hydroxylated α-cristobalite SiO2(101) (single silanols, 4.9 OH/nm²), band of the O-H stretch of hydrogen-bonded OH bonded to Si (mixed with the O-H stretch of hydrogen-bonded OH bonded to Ge; the lower in wavenumber of 2 such; one mode per cell) at the reacting site before the step Ge-O-H* + HfCl4 → Ge-O-HfCl3* + HCl (earlier: GeCl4 binds at O-H and loses Cl as HCl, then H2O replaces the grafted group's Cl with OH, releasing HCl (three times)), A_cell = 1.6 nm² / DFT (PBEsol) (remark: not checked against measurements) / absolute IR intensity A per cell (E-field perpendicular to the surface) 150 km/mol